Simulation summary

When Ca8As2S5 (I4/mmm) is calculated with DFT (r2SCAN), the heat of formation is -2.0 eV per atom. We ran r2SCAN+U on MgCrO4 (magnesium chromate) (Cmcm) and found that its heat of formation is -2.2 eV per atom. Experimentally, MgCrO4 (phase not stated) has a formation enthalpy of -318.3 kcal/mol.